Simulation summary

LuNbSi in P4/nmm, on the lattice of YNbSi / DFT-PBEsol / DOS within ~0.2 eV of EF 0.982 states/eV per atom